First-principles data

| crystal | symmetry | system | theory | result | experimental value |
|---|---|---|---|---|---|
| trigonal Hf$_2$SnSSe$_5$ | P3m1 | biaxially strained by +2% in the (0001) plane, cell otherwise fixed | DFT-LDA | calculated minimum direct band gap 1.050 eV | - |
| B2NP | Pmma | - | HSEsol | calculated minimum direct band gap 1.210 eV | - |
| trigonal Li$_2$CdSTe | P3m1 | under biaxial strain of +4.5% in the (0001) plane | GGA-PBEsol | calculated minimum direct band gap 1.558 eV | - |
| orthorhombic AgCNTe | Pnnm | - | HSE | calculated minimum direct band gap 2.817 eV; median optical transition energy 6.531 eV | - |
| monoclinic AgCd$_2$AlSe$_4$ | Cm | [100] axis strained uniaxially by +3% | HSE | calculated minimum direct band gap 1.135 eV; strain energy 3.610 meV atom⁻¹; tension-positive uniaxial stress 1.462 GPa | - |
| monoclinic BaCa$_5$O$_6$ | C2/m | biaxially strained by +3% in the (001) plane, cell otherwise fixed | r²SCAN | calculated minimum direct band gap 3.828 eV | - |
| CS14 | R-3m | at 1.5 GPa | HSE06+D3(BJ) | calculated minimum direct band gap 3.351 eV | - |
| orthorhombic ordered SnSe$_{0.5}$Te$_{0.5}$ | Pmn2$_1$ | [100] axis strained uniaxially by +0.8% | HSE | calculated minimum direct band gap 1.138 eV | - |
| scheelite LuVO$_4$ | - | biaxially strained by -3.6% in the (110) plane, cell otherwise fixed | GGA-PBEsol | calculated minimum direct band gap 2.423 eV | unstrained LuVO4 (I41/amd): band gap 3.8 eV (single crystal) |
| orthorhombic C$_{13}$H$_{16}$Ru | P2$_1$2$_1$2$_1$ | - | HISS | calculated minimum direct band gap 4.566 eV | - |
| triclinic C$_5$H$_{10}$N$_{10}$O$_2$ | P$\bar{1}$ | pressure: 2 GPa | HSE06+D3 | calculated minimum direct band gap 4.594 eV | - |
| chalcopyrite CuBSe$_2$ | - | under biaxial strain of -3% in the (001) plane | r²SCAN | calculated minimum direct band gap 2.021 eV | - |
| tetragonal Zn$_3$Pb$_2$S$_4$Se | I$\bar{4}$m2 | - | r²SCAN | calculated minimum direct band gap 1.175 eV | - |
| orthorhombic LaCu$_2$BiO$_2$Te$_2$ | Cmm2 | - | M05 | calculated minimum direct band gap 2.036 eV; median optical transition energy 5.369 eV | - |
| triclinic ordered LaIn$_{0.25}$Ga$_{0.75}$O$_3$ | P$\bar{1}$ | - | HSE | calculated minimum direct band gap 5.098 eV | - |
| orthorhombic CSe | Pnma | - | PBE0-1/3 | calculated minimum direct band gap 5.691 eV | - |